{"formula": "CaMg₂AgAu₄", "sg": "R-3m", "xc": "DFT-r2SCAN", "shear modulus of elasticity [GPa]": 16.9, "Young's modulus of elasticity [GPa]": 45.9, "Poisson's ratio": 0.36, "volumetric mass density [g cm⁻³]": 10.4, "K [GPa]": 42.9, "universal elastic anisotropy index": 6.1}
{"formula": "C₄H₈ClLiO₂", "sg": "P2₁2₁2₁", "xc": "r²SCAN+rVV10", "K_0 [GPa]": 14}
{"formula": "Li3MnSbO6", "sg": "C2", "xc": "r²SCAN+U", "number of 2p electrons per oxygen atom in filled states": 5.1, "mean energy of the filled oxygen 2p states measured from the valence band edge [eV]": -2.06}
{"formula": "Li₃PdPu₂Se₆", "sg": "C2/m", "xc": "DFT-r2SCAN", "Pd-projected spin moment magnitude from a calculation with spin-orbit coupling [μB]": 0.35, "Pu-projected spin moment magnitude from a calculation with spin-orbit coupling [μB]": 4.55}